DFT results

[r2SCAN] O at the symmetric tilt GB in hcp Ru with boundary plane (11-21) and tilt axis [1-100], interstitial, 2.39 solute atoms/nm²: minimum O-Ru internuclear distance = 1.92 Å, Bader-analysis charge state of the oxygen solute (negative = electrons gained) = -1.00 e, segregation-induced normal expansion of the grain boundary, relative to the undecorated boundary = 0.15 Å